First-principles data

Within transition-state theory on HSE06-D3(BJ)//r²SCAN+rVV10, the reaction O-[C3H9Si]* + InMe3 → O-InMe2* + [C3H9Si]Me (InMe3 = trimethylindium) at a full inhibitor layer of (dimethylamino)trimethylsilane (bound by SiMe3(NMe2) + H* → SiC3H9* + C2H7N; 2.8 per nm²) on a-SiO$_{2}$ (4.1 OH/nm²) (1.45 nm² supercell, gas pressure 10 Pa) (remark: not checked against measurements; one patch of a glass that a learned potential made; the slab has a lower form; with estimated vibrations) is found to have a decadic logarithm of the rate coefficient in s⁻¹ for reaction out of the adsorbed state at 250 °C of -12.1.